At the r2SCAN level, Mg2Mn(CN2)3 (P-3m1) shows a compression modulus of 105 GPa.